Simulation summary

Ti8CN3 (space group C222), +2% biaxial strain in the (001) plane; PBEsol; longest distance from C to its first shell of neighbours 2.086 Å; strain normal to the (001) plane -1.517 %
GeTiCSn (space group Pmm2, No. 25), +1% (001) biaxial strain; PBE; longest distance from C to its first shell of neighbours 2.176 Å; strain normal to the (001) plane -0.918 %
Si3C2Ge (space group Cm), -0.8% biaxial strain in the (001) plane; PBEsol; longest distance from C to its first shell of neighbours 2.109 Å; strain normal to the (001) plane 0.571 %
Nb₄CN₃ (space group Pm, No. 6), -1% (100) biaxial strain; PBE; longest distance from C to its first shell of neighbours 2.554 Å; strain normal to the (100) plane 1.478 %
Nb₂CN (space group Imm2, No. 44), -1.5% (010) biaxial strain; PBE; longest distance from C to its first shell of neighbours 2.252 Å; strain normal to the (010) plane 0.461 %